Computed values

Formula & Functional & Remark & Result \\
\hline
glassy HfScAlON (17.5 at.% Hf, 12.4 at.% Sc, 10 at.% Al, 43.3 at.% O and 16.8 at.% N) & r2SCAN with HSE06's shift & a learned potential made the glass & theoretical Tauc optical gap 3.94 eV; index of refraction at 633 nm 2.204 \\
glassy tin gallium zinc oxide (Sn0.57Ga0.33Zn0.1O1.735) & r2SCAN+rVV10 & a learned potential made the glass & mass density 6.208 g/cm^3; elastic modulus 134 GPa; mean coordination of the cations 5.42; average bond distance 2.015 Å; E_form -1.82 eV/atom \\
amorphous Hf51Al37Ta12 oxide & r2SCAN+rVV10 & a learned potential made the glass & mass density 7.449 g/cm^3; elastic modulus 147 GPa; mean coordination of the cations 5.78; average bond distance 2.005 Å; E_form -3.46 eV/atom \\
glassy S-Sb-Si (21 at.% Sb and 18 at.% Si, balance S) & r2SCAN+rVV10 & a learned potential made the glass & mass density 2.948 g/cm^3; elastic modulus 14.5 GPa; average atomic coordination 2.59; average bond distance 2.315 Å; E_form -0.442 eV/atom \\
glassy Se-Ge-Te (37 at.% Ge and 24 at.% Te, balance Se) & r2SCAN with HSE06's shift & a learned potential made the glass & index of refraction at 1550 nm 3.297 \\
glassy Si-Y-O (cation ratio Si:Y = 82:18) & r2SCAN & a learned potential made the glass & E_form -3.045 eV/atom \\
melt-quenched amorphous Hf₁₅.₇Ti₉.₈La₉.₄O₆₅.₁ & r2SCAN & a learned potential made the glass & static dielectric constant 23.2 \\
glassy AlLaHfSiON (19.2 at.% Al, 11.3 at.% La, 5.1 at.% Hf, 3.5 at.% Si, 56.6 at.% O and 4.3 at.% N) & r2SCAN & a learned potential made the glass & static dielectric constant 14.4 \\
glassy aluminum magnesium boron silicon oxide (Al0.61Mg0.17B0.14Si0.08O1.455) & r2SCAN with HSE06's shift & a learned potential made the glass & theoretical Tauc optical gap 5.65 eV; index of refraction at 633 nm 1.626 \\
amorphous Sb39Ge27Se34 & r2SCAN with HSE06's shift & a learned potential made the glass; this method failed a lab check: Tauc gap, between like materials & theoretical Tauc optical gap 0.530 eV \\
glassy aluminum hafnium strontium oxide (Al0.74Hf0.14Sr0.12O1.51) & r2SCAN with HSE06's shift & a learned potential made the glass & theoretical Tauc optical gap 5.73 eV; index of refraction at 633 nm 1.726 \\
amorphous Zn38Sn36Al26 oxide & r2SCAN+rVV10 & a learned potential made the glass & mass density 5.453 g/cm^3; elastic modulus 119 GPa; mean coordination of the cations 4.89; average bond distance 1.975 Å; E_form -2.07 eV/atom \\
glassy Al-Hf-O (cation ratio Al:Hf = 76:24) & r2SCAN & a learned potential made the glass & static dielectric constant 11.0 \\
amorphous Al72Sr17Si11 oxide & r2SCAN+rVV10 & a learned potential made the glass & mass density 3.252 g/cm^3; elastic modulus 107 GPa; mean coordination of the cations 4.75; average bond distance 1.976 Å; E_form -3.23 eV/atom \\
amorphous Al60Si40 oxide & a learned potential & - & mass density 2.590 g/cm^3; total atomic number density 77.10 atoms/nm³; average cation CN 4.222 \\
glassy Se-Ga-Ge (28 at.% Ga and 28 at.% Ge, balance Se) & r2SCAN with HSE06's shift & a learned potential made the glass & index of refraction at 1550 nm 3.440 \\
glassy Se-As-Ga (40 at.% As and 8 at.% Ga, balance Se) & r2SCAN with HSE06's shift & a learned potential made the glass & index of refraction at 1550 nm 2.929 \\
glassy Se-As-Ge (42 at.% As and 13 at.% Ge, balance Se) & r2SCAN+rVV10 & a learned potential made the glass & mass density 4.455 g/cm^3; elastic modulus 17.5 GPa; average atomic coordination 2.68; average bond distance 2.435 Å; E_form -0.0491 eV/atom \\
amorphous Zr81Al13Sc6 oxide & r2SCAN & a learned potential made the glass & static dielectric constant 21.0 \\
glassy Se-Ge-Si (21 at.% Ge and 6 at.% Si, balance Se) & r2SCAN with HSE06's shift & a learned potential made the glass; this method failed a lab check: Tauc gap, between like materials & theoretical Tauc optical gap 1.58 eV \\
glassy titanium niobium silicon oxide (Ti0.67Nb0.18Si0.15O2.09) & r2SCAN+rVV10 & a learned potential made the glass & mass density 3.751 g/cm^3; elastic modulus 96.9 GPa; mean coordination of the cations 5.26; average bond distance 1.891 Å; E_form -3.14 eV/atom \\
glassy S-As (15 at.% As, balance S) & r2SCAN with HSE06's shift & a learned potential made the glass; this method failed a lab check: Tauc gap, between like materials & theoretical Tauc optical gap 2.31 eV \\
amorphous Si56Ba31Ca13 oxynitride with 14% N & r2SCAN & a learned potential made the glass & static dielectric constant 10.0 \\
glassy Te-Sb-As-Se (24 at.% Sb, 10 at.% As and 8 at.% Se, balance Te) & r2SCAN with HSE06's shift & a learned potential made the glass & index of refraction at 1550 nm 4.744 \\
glassy LaAlON (21.1 at.% La, 20.3 at.% Al, 51.6 at.% O and 7 at.% N) & r2SCAN & a learned potential made the glass & static dielectric constant 17.4 \\
glassy hafnium niobium yttrium zirconium oxide (Hf0.31Nb0.27Y0.22Zr0.2O2.025) & r2SCAN with HSE06's shift & a learned potential made the glass & theoretical Tauc optical gap 4.36 eV; index of refraction at 633 nm 2.136 \\
glassy Se-Ge-In (26 at.% Ge and 11 at.% In, balance Se) & r2SCAN & a learned potential made the glass & static dielectric constant 12.6 \\
glassy As-Se-Ge-Ga (31 at.% Se, 26 at.% Ge and 12 at.% Ga, balance As) & r2SCAN with HSE06's shift & a learned potential made the glass; this method failed a lab check: Tauc gap, between like materials & theoretical Tauc optical gap 0.976 eV \\
glassy aluminum zirconium hafnium oxide (Al0.56Zr0.39Hf0.05O1.72) & r2SCAN & a learned potential made the glass & static dielectric constant 14.3 \\
melt-quenched amorphous Fe-Nb-Si-Ta (16 at.% Nb, 16 at.% Si and 12 at.% Ta, balance Fe) & r2SCAN & a learned potential made the glass & mass density 8.845 g/cm^3; average atomic coordination 12.5; average bond distance 2.690 Å; E_form -0.0531 eV/atom \\
glassy Ni-N (32 at.% N, balance Ni) & r2SCAN & a learned potential made the glass & mass density 7.089 g/cm^3; average atomic coordination 9.12; average bond distance 2.335 Å; E_form 0.183 eV/atom \\
amorphous Hf78Zr12Si10 oxide & r2SCAN with HSE06's shift & a learned potential made the glass & theoretical Tauc optical gap 5.54 eV; index of refraction at 633 nm 2.040 \\